At the DFT (r2SCAN) level, a missing carbon atom adjacent to a boron atom occupying a carbon lattice site in 4H-CSi (kk configuration on C sites, total magnetic moment 0 μ_B for q = +1 and 1 μ_B for q = 0) (remark: such values missed their lab check) shows a 0 K emission peak width (FWHM) for capture of a CBM electron by the +1 charge state of 0.36 eV and an emission bandwidth at 0 K for hole capture by a center of charge 0 of 0.40 eV. According to DD-r2SCAN, interstitial hydrogen adjacent to a tungsten atom occupying a hafnium lattice site in monoclinic HfO2 (P21/c) (total magnetic moment 0 μB for q = +3 and 1 μB for q = +2) (remark: the pair isn't bound at some charges; the host also self-traps holes; such values missed their lab check) has an emission bandwidth at 0 K for hole capture by a center of charge +2 of 0.54 eV. According to hybrid DFT (HSE06), interstitial chlorine adjacent to a substitutional arsenic impurity in Si (total magnetic moment 1 μB for q = +1 and 0 μB for q = 0, metastable configuration at q = +1) (remark: it has rearranged away from the named sites; one charge is never the lowest (negative U); such values missed their lab check) has a 0 K emission peak width (FWHM) for capture of a CBM electron by the +1 charge state of 0.16 eV. According to hybrid DFT (HSE06), an iridium atom occupying an aluminum lattice site in AlN (total magnetic moment 1 μB for q = +1 and 2 μB for q = 0) (remark: such values missed their lab check) has a 0 K emission peak width (FWHM) for capture of a CBM electron by the +1 charge state of 0.52 eV and an emission bandwidth at 0 K for hole capture by a center of charge 0 of 0.50 eV.